the cleavage of the Si–N bond in the silicon nitride model cluster Si(NHSiH₃)(NH₂)₂-NHSiH₃ by aqueous OH⁻ in the presence of N(CH₃)₄⁺ (microsolvated by 3 additional H2O, c(preassociated etchant) = 1 mol/L, competing associative path, not the lowest path found) was studied in PBE0-D3(BJ)/SMD//B3LYP-D4 (remark: this method missed its lab check; ωB97M-V's Si-N barriers are far below those from measured etch rates), where its Gibbs energy barrier at 25 °C (largest rise from the reactants or any minimum reached first) equals 51.7 kJ/mol.
Within HSE06 on r²SCAN+rVV10 geometries, a one-layer AlInS₂Se sheet isostructural with α-In₂Se₃, atomic layers S-Al-Se-In-S counted from the bottom (polar initial geometry, 4-coordinated metal lower and 6-coordinated metal upper, then relaxed) (remark: not checked against measurements; another form is lower than the polar one) is found to have an out-of-plane 2D polarization (positive upward) of -16.84 pC/m and an electrostatic potential step (vacuum above minus below) of -1.902 V.